DFT results

Formula; Symmetry; System; measured; Functional; Remark; Result
cubic ThN₂H₂; Pa3̄, no. 205; -; -; r²SCAN+rVV10; -; atomic volume 11 Å³ per atom
tetragonal Rh₈PtAu; P4/mmm, no. 123; -; -; r²SCAN; -; formation energy 0.0 eV atom⁻¹
Zn2B3O6; I-43m; -; -; r²SCAN; -; atomic volume 9 Å³ per atom
tetragonal CuSiBS₄; I4̄, no. 82; -; -; r²SCAN+rVV10; -; "calculated density 3.30 g/cm3; atomisation energy per atom 4.45 eV atom⁻¹"
hexagonal HfTiN₂; P6₃/mmc, no. 194; -; -; r²SCAN; -; formation energy -1.9 eV atom⁻¹
orthorhombic Ba₂CeO₄; Pbam, no. 55; -; -; r²SCAN; -; "calculated density 6.12 g/cm3; E_compound − E_competing phases -11 meV/atom; atomisation energy per atom 6.02 eV atom⁻¹"
ZnTe:P,Cl with 1% ZnSe ([P] = 10^19.85 cm⁻³, [Cl] = 10^19.3 cm⁻³, growth temperature 1000 °C, anion share 0.32); -; -; -; VASP (PBEsol); -; "log₁₀ of the hole density in cm⁻³ 19.71; acceptor depth 0.0453 eV; common logarithm of the solubility per cubic centimeter 20.30; dopant chemical potential relative to saturation 0.211 eV"
α-AgGaO₂; -; -; -; r²SCAN; -; "modulus of elasticity in shear 48 GPa; elastic modulus (E) 132 GPa"
5-micrometer layer of the 2H polytype of AlGaN₂ with 1.2 × 10¹⁶ dopant atoms/cm³; -; -; -; Band-to-band tunnelling model with HSE06 gap and PBE momentum matrix elements; -; log10 tunneling leakage at breakdown -15.5 A/cm²
rock-salt ZrO; -; (211) surface; -; GGA-PBE; perhaps lowered by a distortion; E_surf 0.4 J m⁻²
defect chalcopyrite HgGa₂Te₄; -; -; -; HSE; -; computed energy band gap 1.5 eV
rhombohedral LiSr₃SbO₆; R3̄c, no. 167; -; -; r²SCAN; -; magnetic moment per atom 0.0 μB per atom
orthorhombic ScRuH; Pmma, no. 51; (010) surface; -; r²SCAN; -; work function 2.7 eV
monoclinic Mg₃Co₂O₆; C2/m, no. 12; (111) surface, ISPIN = 1; -; r²SCAN; -; E_surf 1.8 J m⁻²
GaAs grown in a hydrogen ambient (10^−1 bar, 720 °C, anion share 0.53) with Be at a doping level of 10^19.09 cm⁻³ and given a post-growth anneal at 550 °C; -; -; -; VASP (PBEsol); -; "log₁₀ of the hole density in cm⁻³ 19.09; acceptor depth 0.0202 eV; log10 of the compensating charge concentration in cm⁻³ 13.24; dopant chemical potential relative to saturation -0.708 eV"
cubic AuBe; Pm3̄m, no. 221; (210) surface; -; r²SCAN; perhaps lowered by a distortion; E_surf 1.1 J m⁻²
triclinic WMoO₆; P1̄, no. 2; -; -; G₀W₀@r²SCAN; -; computed Eg^QP (G₀W₀) 3.33 eV
4H-SiC crystal grown at 2100 °C (anion share 1) with Al incorporated at 10^20.3 cm⁻³; -; -; -; HSE06 defect energies in mass action; -; "log₁₀ of the hole density in cm⁻³ 19.37; dopant chemical potential relative to saturation 0.0955 eV"
orthorhombic DyMgSi; Pnma, no. 62; -; -; r²SCAN; "4f moments left out; the magnetic order is undecided"; magnetic moment per atom 0.1 μB per atom
orthorhombic VCr₂B₄; Immm, no. 71; -; -; r²SCAN; -; "calculated density 5.76 g/cm3; E_compound − E_competing phases 3 meV/atom; atomisation energy per atom 5.78 eV atom⁻¹; density of states at the Fermi level 0.60 per eV per atom"
hexagonal SrIn₂Bi₂; P6₃/mmc, no. 194; -; -; r²SCAN+rVV10; -; magnetic moment per atom 0.0 μB per atom
(001) surface of B-containing Si at −2% strain and a relative I chemical potential of −0.32 eV; -; -; -; r²SCAN; -; "excess surface free energy per unit area 0.706 J m⁻²; potential for clearing -1.05 eV; margin to a phase boundary 0.61 eV; segregation energy ΔE_seg 0.101 eV"
Ge grown at 800 °C and doped with Ga to 10^20.1 cm⁻³; -; -; -; VASP (PBEsol); an upper limit; log10 of the compensating charge concentration in cm⁻³ 12
tetragonal BaAg₂SiSe₄; I4̄2m, no. 121; -; -; r²SCAN; -; formation energy -0.9 eV atom⁻¹
orthorhombic ZnBeO₂; Pna2₁, no. 33; gap: HSE06, wavelength: 589, thickness: 500; -; r²SCAN with independent particles and HSE06's gap, at long wavelengths; -; "static refractive index in the independent-particle approximation 1.81; long-wavelength birefringence in the independent-particle approximation 0.024"
tetragonal LiBiZrF₈; I4̄, no. 82; -; -; r²SCAN; -; "calculated density 5.22 g/cm3; E_compound − E_competing phases 22 meV/atom; atomisation energy per atom 4.84 eV atom⁻¹"
4H-SiC, doped with 10^17.7 cm⁻³ Al, grown at 2200 °C with anion share 1; -; -; -; VASP (PBEsol); -; "log₁₀ of the hole density in cm⁻³ 17.23; acceptor depth 0.160 eV; common logarithm of the solubility per cubic centimeter 20.70; dopant chemical potential relative to saturation -1.98 eV"
trigonal SmF₃; P3̄c1, no. 165; -; density 6.925 g/cm³ (hexagonal); r²SCAN; -; "calculated density 7.04 g/cm3; E_compound − E_competing phases 8 meV/atom"
calcium defect in Al₄Ga₂₆In₆N₃₆; -; -; -; HSE06 level and multiphonon plus radiative capture, with detailed balance; -; temperature of the DLTS peak 262 K
monoclinic GaAlS₃; Cc, no. 9; -; -; r²SCAN+D4; -; magnetic moment per atom 0.0 μB per atom
orthorhombic Ho₃Ir₃Ga₈; Immm, no. 71; -; -; r²SCAN; -; atomic volume 18 Å³ per atom
CsCd; R-3m; -; -; optB86b-vdW; -; magnetic moment per atom 0.0 μB per atom